Q: What does r2SCAN give for boron segregated at the Cu(111)∥Ru(0001) coincidence interface (replacing one Cu atom 0.3 Å from the interface, one solute per 0.72 nm², 13:12 commensurate surface cells, twist angle 16.1°, in-plane strains of -2.7% and -2.7% in Ru) (remark: not checked against measurements; an idealized interface, with no sites tried inside the Ru)?
A: The segregation energy relative to an interstitial site in bulk Cu (negative = favorable segregation) is -1.22 eV.

Task: estimate the RPBE result for carbon at a Σ = 17 (410)[001] symmetrical tilt boundary in an fcc copper bicrystal (solute coverage of one atom per 0.79 nm²) (remark: the same calculation in r2SCAN missed its lab check).
Answer: energy change on moving the solute from an interstitial site in bulk Cu to the most stable segregation site -0.75 eV

Q: What does RPBE give for N at the coincidence interface of Cu(111) with bcc Ta(110) (one impurity atom per 0.78 nm², near-coincidence match of 14:10 surface cells, in-plane rotation 10.2°, misfit accommodated by straining the tantalum 3.1% and -2.7%) (remark: not checked against measurements; an idealized interface, with no sites tried inside the Ta)?
A: The energy change on moving the solute from an interstitial site in bulk Cu to the most stable segregation site is -4.37 eV.